DFT results

r2SCAN+rVV10 run on bare cubic TaN(100), distorted, surface N atom (bonded to 4 Ta, and to Al of the adsorbate; 0.2 Å above the adsorbate-free surface's top heavy atom) beside intact adsorbed AlMe2Cl, coverage 0.65 per nm² (remark: the thin slab distorts; the surface is metastable, as it has a lower form) finished: minimum N–Ta bond length = 2.14 Å, longest N-Ta bond distance = 2.33 Å, substrate–adsorbate bond distance d(N–Al) = 1.86 Å